Computed values

Ga3AlN2Sb2 (space group P1, #1), neutral missing gallium atom (site 1 of 6), 32-atom supercell / DFT (LDA) / density of states within about 0.4 eV of the Fermi level: 0.210 states/eV per atom
strontium nickelate (SrNiO3) (space group R-3m, #166) / vdW-DF2 / density of states within about 0.4 eV of the Fermi level: 1.112 states/eV per atom / spin polarisation near the Fermi level: -32.31 % / largest spin moment on one atom: 0.346 μB
Mg14NiSn (space group Amm2, #38) / LAK / density of states within about 0.4 eV of the Fermi level: 0.361 states/eV per atom
LaScRhSi2 (space group I-4m2, #119), tin atom occupying a silicon lattice site, substituted fraction x = 1/10 / BLYP / density of states within about 0.4 eV of the Fermi level: 0.444 states/eV per atom
Bi2Te3-type indium(III) telluride (space group R-3m, #166), sodium atom occupying an indium lattice site, substituted fraction x = 1/14 / r²SCAN-L (remark: doubtful: the cells may differ in a second way, such as a distortion that only some of them made, so their differences needn't come from the stated change) / density of states within about 0.4 eV of the Fermi level: 0.408 states/eV per atom
TiPt12Sn3 (space group P4/mmm, #123), indium atom occupying a tin lattice site (site 1 of 2), substituted fraction x = 1/6 / r²SCAN+SOC / density of states within about 0.4 eV of the Fermi level: 0.358 states/eV per atom
YRhAl5 (space group P4/mmm) / HSE12 (remark: doubtful) / density of states within about 0.4 eV of the Fermi level: 0.185 states/eV per atom
Mn3Fe3Ge2 (space group P-6m2, #187) / DFT-PBEsol / density of states within about 0.4 eV of the Fermi level: 0.991 states/eV per atom / spin polarisation near the Fermi level: 5.35 % / largest spin moment on one atom: 1.657 μB
MgY2N (space group P63/mmc, #194) / DFT-PBEsol / density of states within about 0.4 eV of the Fermi level: 0.852 states/eV per atom
Zr2B (space group R3m), neutral Zr vacancy (site 2 of 4), 24-atom cell / DFT (LDA) / density of states within about 0.4 eV of the Fermi level: 0.862 states/eV per atom
La2SbTe3 (space group P4/nmm, #129), phosphorus atom occupying a tellurium lattice site (site 1 of 3), x_P = 16.7% / DFT (LDA) / density of states within about 0.4 eV of the Fermi level: 0.238 states/eV per atom
HfZrW2C4 (space group C2/m, #12), neutral missing carbon atom (next to 1 Hf, 3 W and 2 Zr), 32-atom supercell / DFT-r2SCAN / density of states within about 0.4 eV of the Fermi level: 0.298 states/eV per atom
PtNi3Al4 (space group I4/mmm, #139), cadmium atom occupying an aluminum lattice site, substituted fraction x = 1/16 / DFT-PBEsol / density of states within about 0.4 eV of the Fermi level: 0.451 states/eV per atom
Y4AgIn (space group P4/mmm, #123), palladium atom occupying a silver lattice site, substituted fraction x = 1/4 / MS-PBEl / density of states within about 0.4 eV of the Fermi level: 1.162 states/eV per atom
TaIr (space group Pmma, #51) / DFT-r2SCAN / density of states within about 0.4 eV of the Fermi level: 0.729 states/eV per atom
Sc8SiAs3Te4 (space group R-3m, #166), chlorine atom occupying a tellurium lattice site (site 1 of 2), substituted fraction x = 1/8 / SG4 / density of states within about 0.4 eV of the Fermi level: 0.438 states/eV per atom
Nb3WSe8, neutral missing niobium atom (site 1 of 3) in a sheet, 36-atom supercell / DFT-PBEsol / density of states within about 0.4 eV of the Fermi level: 0.538 states/eV per atom
MnGa2SbO8 (space group Cmmm, #65), indium atom occupying a gallium lattice site, substituted fraction x = 1/4 / MS-PBEl / density of states within about 0.4 eV of the Fermi level: 0.295 states/eV per atom / spin polarisation near the Fermi level: 65.79 % / net spin moment of the cell: 4.012 μB / largest spin moment on one atom: 2.562 μB
FeCo2AlC (space group P2/m) / DFT (LDA) / density of states within about 0.4 eV of the Fermi level: 1.007 states/eV per atom / spin polarisation near the Fermi level: -13.08 % / largest spin moment on one atom: 0.268 μB
NbP4 (space group C2/c, #15) / mBEEF / density of states within about 0.4 eV of the Fermi level: 0.407 states/eV per atom
B2 TiRu (space group Pm-3m, #221), indium atom occupying a ruthenium lattice site, substituted fraction x = 1/16 / DFT-r2SCAN / density of states within about 0.4 eV of the Fermi level: 0.325 states/eV per atom
Sc4PdAu2Ga (space group R-3m, #166), neutral palladium antisite on the gold site, 32-atom supercell / r²SCAN+SOC / density of states within about 0.4 eV of the Fermi level: 0.623 states/eV per atom
Ba2La4As3N2 (space group I4/mmm, #139) / HISS / density of states within about 0.4 eV of the Fermi level: 0.215 states/eV per atom
InAlBSb3 (space group Imm2, #44), neutral missing aluminum atom, 30-atom supercell / DFT-r2SCAN / density of states within about 0.4 eV of the Fermi level: 0.239 states/eV per atom